First-principles data

HSE06+BSE gives C6H2F4 [#14] a binding energy of the lowest direct exciton of 2.340 eV and a refractive index at 589 nm with excitons of 1.774.